First-principles data

Within PBE+D3(BJ), SnCdO<sub>2</sub> (space group P4mm) (in the unit cell of SnZnO<sub>2</sub>) is found to have an electron effective mass m* of 0.34 m₀.
Zn<sub>2</sub>SnGeO<sub>6</sub> (space group R3) ((0001)-plane biaxial strain: +1.5%) was studied in r2SCAN, where its electron effective mass m* equals 0.22 m₀.
alpha-Ga<sub>4</sub>GeO<sub>8</sub> ((010)-plane biaxial strain: +2%) was studied in PBEsol, where its electron effective mass m* equals 0.25 m₀.
TaNbO<sub>5</sub> (space group Pm) was studied in PBE (remark: doubtful), where its electron effective mass m* equals 0.55 m₀.
Within PBE, Mg2ZnO3 (space group P-3m1) (-0.8% uniaxial strain along [1-100]) is found to have an electron effective mass m* of 0.30 m₀.
CdZn<sub>5</sub>S<sub>5</sub>Se (space group P3m1) was studied in PBEsol+D3(BJ), where its electron effective mass m* equals 0.14 m₀.
rutile SnO<sub>2</sub> was studied in PBE, where its electron effective mass m* equals 0.16 m₀. As measured, SnO2 (P42/mnm) has an electron mass of 0.3 m_e (density-of-states).
ScAlO<sub>3</sub> (space group R3) (R3 ordered phase, 50% dissimilar pairs) was studied in PBE+D2 (remark: doubtful), where its electron effective mass m* equals 3.79 m₀.
Within revPBE, rock-salt CaTe (space group Fm-3m) is found to have an electron effective mass m* of 0.38 m₀.
KAgPdBr<sub>4</sub> (space group Pmmm) was studied in LDA (remark: doubtful: the gap is so narrow that the bands may be inverted), where its electron effective mass m* equals 0.56 m₀.
rhombohedral Ba1 Hf2 O6 Sr1 (space group R3m) was studied in PBEsol, where its electron effective mass m* equals 0.46 m₀.
Nb2S5 (space group Pmmn) was studied in rev-vdW-DF2, where its electron effective mass m* equals 0.61 m₀.